Within rev-vdW-DF2, AlH(CH3)2Cl adsorbed on Al-terminated Al3Ti(110) is found to have a net atoms-in-molecules (AIM) charge of the adsorbate of -1.36 e, a ΔΦ upon adsorption (1 adsorbate per 1.4 nm²) of -0.03 eV and a highest harmonic vibrational frequency of the adsorbate of 3009 cm⁻¹.
SiH3 on Cl-precovered Rh(111) (4.0 Cl/nm²) (supercell area of 1.01 nm²) was studied in rev-vdW-DF2 (remark: an adsorbed state may be short-lived), where its net atoms-in-molecules (AIM) charge of the adsorbate equals 0.85 e, its ΔΦ (after minus before adsorption) equals -0.21 eV and its highest harmonic vibrational frequency of the adsorbate equals 2154 cm⁻¹.
HBr adsorbed on amorphous HfO2 with 6.7 OH per nm² (coverage 0.84 per nm², intact) was studied in r2SCAN+rVV10 (remark: one small patch, and a learned potential made the glass; at best metastable, as a reacted form is lower in r2SCAN+rVV10), where its net QTAIM charge of the adsorbate equals 0.01 e and its adsorbate-induced shift of the vacuum level equals -0.14 eV.
Within rev-vdW-DF2, RuO on Si-precovered Ru(0001) (15.7 Si/nm²) (supercell area of 1.02 nm²) (remark: the layer is metastable) is found to have a net atoms-in-molecules (AIM) charge of the adsorbate of -2.07 e, a ΔΦ (after minus before adsorption) of -0.18 eV and a highest harmonic vibrational frequency of the adsorbate of 716 cm⁻¹.